First-principles data

Formula; Symmetry; Functional; Remark; Magnetization M [μB per atom]
rhombohedral Fe3MoO6; #146; r2SCAN+U; the magnetic order is undecided; 0.00